DFT results

Calculations on the model's 12 Ti atoms bonded to four Al, one C and one O in the electrode in a stack of m-HfO2(001) between two Ti3AlC(001) contacts with PBEsol on r²SCAN geometries (remark: atoms' shifts narrowly missed their lab check; one small model of the interface; the stack's own moments are left out) yield a mean initial-state Ti 2p BE shift vs. the mean BE inside the electrode of 0.41 eV, a minimum initial-state Ti 2p binding energy minus the mean value inside the electrode of 0.25 eV and a highest Ti 2p binding energy shift in the initial-state approximation, relative to the average binding energy in the electrode interior of 0.53 eV.
Calculations on the model's 2 Ti atoms bonded to five N and two O in the electrode in a stack of TiN(001)/amorphous HfO2/TiN(001) with an excess of 5.2 O atoms nm⁻² with PBEsol on r²SCAN geometries (remark: atoms' shifts narrowly missed their lab check; one small model of the interface; the stack has a lower, rebuilt form) yield a mean initial-state Ti 2p BE shift vs. the mean BE inside the electrode of 0.84 eV, a minimum initial-state Ti 2p binding energy minus the mean value inside the electrode of 0.73 eV and a highest Ti 2p binding energy shift in the initial-state approximation, relative to the average binding energy in the electrode interior of 0.94 eV.